DFT results

In₂NbVO₈ in P2, #3 by r²SCAN (remark: doubtful: the cell and its end members may not have kept one structure) -> enthalpy of mixing ΔH_mix from the P2/c end members InNbO₄ and InVO₄ 7.509 meV per atom